Calculated properties

At the HSE06 on r2SCAN geometries level, 3C-SiC:In (F-43m, [In] = 1.8×10²¹ cm⁻³, 3.7% of C sites) (neutral dopants on a regular lattice, r2SCAN cell of the dopant-free crystal, SOC off) (remark: not checked against measurements; dopant states pin the Fermi level, so the carrier count is an estimate) shows a theoretical mean energy of the minority-spin impurity band in the gap (above the valence band edge) of 1.45 eV, a theoretical bottom of the minority-spin impurity band in the gap (above the valence band edge) of 1.22 eV, a theoretical top of the minority-spin impurity band in the gap (above the valence band edge) of 2.84 eV, a filling of the minority-spin impurity band in the gap of 88 %, a share on In of the minority-spin impurity band in the gap of 35 % and a share on In's neighbors of the minority-spin impurity band in the gap of 31 %.
At the rev-vdW-DF2 level, SiH3SiH2SiH2 adsorbed on Ru/Si-terminated CsCl-type RuSi(110) precovered with 6.2 CO per nm² (supercell area of 0.97 nm²) (remark: this method missed its lab check on clean surfaces) shows a formation energy (against SiH4(g) and H2(g)) of -1.22 eV.
At the r2SCAN level, a periodically ordered alloy containing 1 Y_Mo per 16 Mo lattice sites in Mo (space group Im-3m) (neutral Mo15Y supercell, space group Pm-3m, uniaxial tension along [100], transverse stresses relaxed) shows a distance between the Mo-Mo neighbours that the load stretches most (at 0% tensile strain) of 3.250 Å, a distance between the Mo-Mo neighbours that the load stretches most (at 1% tensile strain) of 3.287 Å, a distance between the Mo-Mo neighbours that the load stretches most (at 2.5% tensile strain) of 3.343 Å, a distance between the Mo-Mo neighbours that the load stretches most (at 5% tensile strain) of 3.441 Å, a distance between the Mo-Mo neighbours that the load stretches most (at 7.5% tensile strain) of 3.545 Å and a distance between the Mo-Mo neighbours that the load stretches most (at 10% tensile strain) of 3.655 Å.
At the r2SCAN+rVV10 level, a surface O atom (bonded to H and 2 Zr, and to Zr of the adsorbate; level with the adsorbate-free surface's top heavy atom) beside the adsorbed product of the step O-H* + Zr(NMe2)4 → O-Zr(NMe2)3* + HNMe2 on hydroxylated monoclinic ZrO2 (001) facet with 7.5 μ-OH groups per nm² (at a coverage of 0.93/nm²) (remark: the product may have lower forms) shows a bond length O-H of 0.96 Å, a shortest bond length O-Zr of 2.18 Å, a longest bond length O-Zr of 2.38 Å and a bond length O-Zr (to the adsorbate) of 2.23 Å.
According to transition-state theory on r2SCAN+rVV10 with PBEsol's prefactor, a single Ru adatom on one layer of pseudomorphic Ru on Pt(111) (remark: not checked against measurements; the slab's magnetism may be an artefact; the added element's arrangement is assumed; the prefactor is assumed, and may be tenfold off) has a rate per path of exchange with a surface atom (25 °C) of 4.2e-07 s⁻¹, a rate per path of exchange with a surface atom (100 °C) of 0.0027 s⁻¹, a rate per path of exchange with a surface atom (250 °C) of 57 s⁻¹ and a rate per path of exchange with a surface atom (400 °C) of 14000 s⁻¹.
According to LC-ωPBE-D3(BJ)/SMD//B3LYP-D4, the wet-etch step in which aqueous F⁻ breaks the Si-O bond of the SiO2 cluster model SiF3-OSiH3 (1 further explicit water, etchant at 1 mol/L, associative path) (remark: this method missed its lab check; with so few waters the separated reactants lie too high, so the etchant seems too reactive) has a Gibbs energy of the fourth transition state relative to the separated reactants (Si-O breaks, 25 °C) of -25.9 kJ/mol and a Gibbs energy of the product complex relative to the separated reactants (25 °C) of -58.4 kJ/mol.
At the DD-PBE0 on HSE06 geometries level, a lithium interstitial neighboring a gold substitutional in Si (charge 0, spin 1, about C3v symmetry, nucleus: Si with 3 Si at 2.33 Å and 1 Au at 2.36 Å, 2.36 Å from the atom with the most spin) (remark: the ground state is unsure; rough, as it's sensitive to the k-mesh; the isotropic part lacks core polarization) shows an isotropic ²⁹Si hyperfine coupling a of 13.6 MHz and an axial ²⁹Si hyperfine coupling b (A∥ = a + 2b) of 0.78 MHz.
At the r2SCAN+rVV10//rev-vdW-DF2 level, the dissociation of adsorbed H2 into 2 H adatoms on Ru(0001) with C2H5 preadsorbed at 3.9 nm⁻² (supercell area of 1.02 nm²) (remark: the same calculation in rev-vdW-DF2 missed its lab check on clean surfaces' barriers; any barrier to entering the layer is left out) shows an energy of the transition state relative to the gas-phase reactant of -0.41 eV.
According to LAK on r2SCAN geometries, an In atom (bonded to 5 O; 3.50 Å from the defect) at an O vacancy with one H 2.5 Å away (charge -1; as H on metal; the missing O was bonded to 2 In and 1 Ga; the metals nearest to the vacant site are In at 1.4 Å, Ga at 1.6 Å, In at 2.2 Å, In at 3.2 Å and In at 3.5 Å) in a-InGaZnO (In:Ga:Zn = 10:1:1) (remark: such values missed their lab check, which had only other elements; a learned potential made the glass; metals trap two of the electrons, and in HSE06 such forms are almost never as stable as charge +1) has a quadrupole coupling C_Q of ¹¹⁵In of -213 MHz.
According to RPBE//r2SCAN+rVV10, the reaction HfI3* + F* → HfFI3(g) at the added Hf atom (originally bonded to 6 F) on HfF4(100) surface with one added formula unit of HfF4 (1.52 nm² supercell) (remark: not checked against measurements) has a desorption energy of the etch product of -0.64 eV.
At the HSE06 level, a germanium atom occupying a silicon lattice site neighboring a fluorine atom occupying a carbon lattice site in 4H-SiC (4H polytype, charge 0, spin 1/2, on the hexagonal site of Si and the quasi-cubic site of C, about C1 symmetry, nucleus: C with 4 Si at 1.87 to 1.90 Å, 4.41 Å from the atom with the most spin) shows a principal ¹³C hyperfine value (smallest in size) of 28.7 MHz, a principal ¹³C hyperfine value (middle in size) of 28.8 MHz, a principal ¹³C hyperfine value (largest in size) of 33.5 MHz and a core-polarization part of the isotropic ¹³C hyperfine coupling of -0.92 MHz.
At the r2SCAN molecular dynamics level, one impact of a neutral 5 eV H atom on monoclinic-phase HfO2(-111) without adsorbates (impacting along the normal, with in-plane distances of 0.80 Å from O (1.2 Å below the surface top) and 1.59 Å from Hf (1.2 Å below the surface top), at 0 K) (remark: the total energy wasn't well conserved; one trajectory, not a mean) shows a greatest recoil energy of any of the slab's O atoms of 0.30 eV and a greatest recoil energy of any of the slab's Hf atoms of 0.09 eV.
According to r2SCAN with a full core hole, an O atom (of a hydroxyl; neighbours Ga at 1.96 Å (which has 5 O), In at 2.23 Å (6 O); H at 0.971 Å; 0.97 Å from the defect) at interstitial H (charge +1; as a hydroxyl; nearest metals Ga at 2.5 Å, Ga at 2.7 Å, Ga at 2.7 Å, In at 2.7 Å and Ga at 3.3 Å) in a-InGaO (In:Ga = 1:2) (1 eV line broadening, absolute energy scale set by the measured peak of ZnO) (remark: not checked against measurements; a learned potential made the glass) has a peak cross-section of the O K-edge absorption (1st of 2 peaks) of 1.55 Mb and a peak cross-section of the O K-edge absorption (2nd of 2 peaks) of 0.88 Mb.
At the HSE06 on r2SCAN+rVV10 geometries level, antipolar orthorhombic Pbca HfO2 with a cerium cation fraction of 12.5% (coherent with the (001) plane of the polar phase at 0% biaxial strain, in its own most stable orientation, one SQS supercell (Hf28Ce4O64)) (remark: not checked against measurements) shows a theoretical band gap (counting any defect levels) of 3.96 eV.
At the optB88-vdW//rev-vdW-DF2 level, AlH2(N(CH3)2) adsorbate on the Al-terminated (10-11) surface of Ni2Al3 (remark: the same calculation in rev-vdW-DF2 missed its lab check on binding energies) shows a harmonic free energy of adsorption at 10 Pa (200 °C) of -1.32 eV, a harmonic free energy of adsorption at 10 Pa (300 °C) of -1.04 eV and a harmonic free energy of adsorption at 10 Pa (400 °C) of -0.76 eV.
According to transition-state theory on ωB97M-V//r2SCAN+rVV10, the reaction O-Si(OEt)3* + H2O + H2O → O-Si(OH)(OEt)2* + EtOH + H2O (co-reactant's ligand exchange; following O-H* + Si(OEt)4 → O-Si(OEt)3* + EtOH; the grafted Si is bonded to one O of the surface) on hydroxylated (101) surface of α-cristobalite SiO2, 4.9 OH nm⁻², all single silanols (1.63 nm² supercell) (remark: r2SCAN+rVV10 missed its lab check on barriers; a lower path may exist) has a log10 of the rate constant of crossing the barrier in s⁻¹ (from the adsorbed state, 100 °C) of -8.6, a log10 of the rate constant of crossing the barrier in s⁻¹ (from the adsorbed state, 200 °C) of -4.4, a log10 of the rate constant of crossing the barrier in s⁻¹ (from the adsorbed state, 300 °C) of -1.7 and a log10 of the rate constant of crossing the barrier in s⁻¹ (from the adsorbed state, 400 °C) of 0.2.
At the PBEsol on r2SCAN geometries level, Pd on Ti's site in TiC (space group Fm-3m) (remark: not checked against measurements) shows a solution energy (against bulk Pd and bulk Ti) of 4.93 eV.
According to HSE06, a gold atom occupying a magnesium lattice site in MgO (charge 0, spin 1/2, about D4h symmetry, nucleus: Mg with 6 O at 1.93 to 2.13 Å, 4.3 Å from the atom with the most spin, mean of 2 alike) (remark: the isotropic part lacks core polarization) has a principal ²⁵Mg hyperfine value (smallest in size) of 0.59 MHz, a principal ²⁵Mg hyperfine value (middle in size) of 0.59 MHz and a principal ²⁵Mg hyperfine value (largest in size) of 0.59 MHz.
According to r2SCAN on HSE06 geometries, Ge on Al's site next to interstitial N in wurtzite AlN (space group P63mc) (charge -1, spin 1/2, about Cs symmetry, nucleus: Al with 4 N at 1.87 to 1.89 Å, 3.21 Å from the atom with the most spin, mean of 2 alike) (remark: this charge is never the stable one; the isotropic part lacks core polarization) has an isotropic ²⁷Al hyperfine coupling a of 8.88 MHz and an axial ²⁷Al hyperfine coupling b (A∥ = a + 2b) of 1.37 MHz.
According to RPBE//r2SCAN+rVV10, the etch step (*Si)GeH3 + *Ge-H → *Si + *Ge + GeH4(g) (GeH4 leaving, with a neighbour's H; once the site has reacted with 2 H2) on Si0.5Ge0.5(100)-(2×1), with one H on each dimer atom (at the Ge that starts bonded to H at 1.53, H at 1.53, H at 1.54 and Si at 2.40 Å, whose 2.40 Å bond breaks, 1.22 nm² cell) (remark: not checked against measurements; may include the relief of strain in an etched pit; one random arrangement of the alloy) has a reaction energy (to the adsorbed products, before desorption) of 0.55 eV.
At the ωB97M-V/SMD//B3LYP-D4 level, the wet-chemical oxidation of the Ge-Si bond in SiGe (GeH2(OH)-SiH3 cluster) by F⁻-containing aqueous H2O2 (3 additional explicit water molecules, 1 M preassociated etchant, stepwise oxidation) (remark: this method missed its lab check; the change with temperature is unreliable; ωB97M-V's barriers for Ge and SiGe are far above those from measured etch rates) shows a Gibbs energy barrier at 80 °C (largest rise from the reactants or any minimum reached first) of 90.7 kJ/mol and a log10 of the Eyring rate per bond in s⁻¹ (80 °C, 1 mol/L of preassociated etchant) of -0.5.
At the r2SCAN level, an O atom (of a hydroxyl; neighbours Zn at 2.13 Å (which has 5 O), In at 2.21 Å (6 O), Zn at 2.21 Å (5 O); H at 0.965 Å; 0.96 Å from the defect) at interstitial H (charge -1; as a hydroxyl; nearest metals In at 2.7 Å, Zn at 2.7 Å, Zn at 2.7 Å, Ga at 2.9 Å and Zn at 3.0 Å) in amorphous In-Ga-Zn oxide (In:Ga:Zn = 2:1:2) (remark: such values missed their lab check; a learned potential made the glass; metals trap two of the electrons, and in HSE06 such forms are almost never as stable as charge +1; includes a lasting rearrangement of the glass) shows a quadrupole coupling C_Q of ¹⁷O of -7.16 MHz and a field-gradient asymmetry η of 0.65.
At the PBEsol on HSE06 geometries level, a germanium atom occupying a silicon lattice site neighboring a boron atom occupying a silicon lattice site in beta-Si3N4 (space group P6_3/m) (charge 0, spin 1/2, about Cs symmetry, nucleus: Ge with 4 N at 1.81 to 1.89 Å, part of the defect, 1.89 Å from the atom with the most spin) (remark: the isotropic part lacks core polarization) shows an isotropic ⁷³Ge hyperfine coupling a of 10.9 MHz and an axial ⁷³Ge hyperfine coupling b (A∥ = a + 2b) of 0.39 MHz.
According to HSE06 on r2SCAN geometries, an O atom (bonded to 2 In and 2 Zn; 3.07 Å from the defect) at an O vacancy holding two H (charge +2; as one H on metal and a hydroxyl; the missing O was bonded to 1 In and 2 Zn; nearest metals Zn at 1.9 Å, Zn at 2.0 Å, In at 2.1 Å, In at 3.3 Å and Ga at 3.4 Å) in a-InGaZnO (In:Ga:Zn = 3:1:2) (remark: such values missed their lab check; a learned potential made the glass) has a quadrupole coupling C_Q of ¹⁷O of 2.81 MHz.